Computed values

Q: What does HSE06 ΔSCF give for an O atom (bonded to 1 Zr at 1.89 Å and 1 Hf at 1.94 Å with an angle of 124°; 5.1 Å from the defect's centre; 0.1 Å into the orthorhombic Hf0.5Zr0.5O2 from the interface) at an O vacancy (charge 0; 0.7 Å into the amorphous SiO2 from the interface) in a stack of amorphous SiO2 with an orthorhombic Hf0.5Zr0.5O2(100) overlayer (remark: atoms' shifts narrowly missed their lab check; one small model of the interface; the alloy is an ordered stand-in; atoms move off their sites; not converged with the cell's size)?
A: The core-level O 1s binding-energy shift (relative to the mean line inside the orthorhombic Hf0.5Zr0.5O2 without the defect) is -1.07 eV.

Q: What does r2SCAN ΔSCF give for an O atom (neighbours In at 2.10 Å (which has 5 O), In at 2.22 Å (6 O), In at 2.24 Å (5 O), In at 2.39 Å (6 O)) in InGaZnO4 in the amorphous state (defect-free, melt-quenched sample 2) (remark: not checked against measurements; a learned potential made the glass)?
A: The O 1s chemical shift in binding energy, referenced to the average of all O sites in the defect-free film is 0.20 eV.

Task: estimate the HSE06 ΔSCF on r2SCAN+rVV10 geometries result for an O atom (bonded to H and C, and to Zr of the surface; donating an H bond to O) of intact adsorbed iPrOH on monoclinic ZrO2(-111) hydroxylated to 4.5 bridged OH groups/nm² (surface coverage 0.75 nm⁻²) (remark: not checked against measurements; a bond of the surface opens).
Answer: core-level O 1s binding-energy shift (relative to O bonded to H and C in gaseous iPrOH) -1.45 eV

Q: What does LAK ΔSCF on r2SCAN geometries give for an O atom (bonded to 3 Hf at 2.13 to 2.25 Å and 1 Ti at 2.31 Å; 2.4 Å into the amorphous HfO2 from the electrode's outer plane) in a stack of amorphous HfO2 between Ti3AlC(001) electrodes (remark: atoms' shifts narrowly missed their lab check; one small model of the interface; the stack's own moments are left out; the shift's zero is unsure by a few tenths of an eV)?
A: The ΔBE(O 1s) vs. the mean in amorphous HfO2 at 3–5.5 Å from the metal is -0.11 eV.

Task: estimate the HSE06 ΔSCF on r2SCAN geometries result for the complex formed by a vacant indium site and hafnium replacing indium in cubic In2O3 (charge -2, on the In site with 6 O at 2.18 Å and the In site with 6 O at 2.13 to 2.23 Å, atom: O with 1 Hf at 2.05 Å and 2 In at 2.07 to 2.11 Å, 2.1 Å from the defect) (remark: such values missed their lab check).
Answer: change in oxygen 1s binding energy from its perfect-crystal value -1.03 eV

Task: estimate the RPBE ΔSCF on r2SCAN+rVV10 geometries result for an O atom (bonded to Ta of the surface) of reacted O3 (split into 3 × O (on Ta)) on distorted, bare (100) slab of cubic TaN (surface coverage 0.65 nm⁻²) (remark: not checked against measurements; the thin slab distorts; the surface is metastable, as it has a lower form; the slab is probably too thin, so it may be 0.4 eV off; other products may be lower).
Answer: ΔEB(O 1s) vs. O bonded to O in O3(g), Φ of the adsorbate-free surface added -8.50 eV

Task: estimate the PBEsol ΔSCF on r2SCAN+rVV10 geometries result for an O atom (bonded to H and C) of intact adsorbed acetic acid on clean β-Si3N4(0001) surface (surface coverage 0.67 nm⁻²) (remark: not checked against measurements; the surface is metastable, as it has a lower form; at best metastable, as a reacted form is lower).
Answer: O 1s core-level shift (CLS) from the O with H and C as bonded neighbors in an isolated AcOH molecule -2.12 eV

Task: estimate the r2SCAN ΔSCF result for an O atom (neighbours Ga at 1.86 Å (which has 4 O), Ga at 1.88 Å (4 O), Ga at 1.89 Å (4 O)) in amorphous In-Ga-Zn oxide (In:Ga:Zn = 1:3:2) (defect-free, quenched sample 4) (remark: not checked against measurements; a learned potential made the glass).
Answer: O 1s chemical shift in binding energy, referenced to the average of all O sites in the defect-free film 0.94 eV